DFT results

We ran r²SCAN+rVV10 on 4H-SiC(0001), with one H on each top Si atom, after replacing 6.1 H per nm² by Cl (0.98 nm² cell) (remark: from a provisional projection; on the hexagonally stacked one of this polytype's two terraces) and found that its Cl-Si ICOHP (avg.), added Cl attached to 1 Si is -7.55 eV and its mean BO(Cl–Si) by ICOBI, added Cl bonded to 1 Si is 0.88.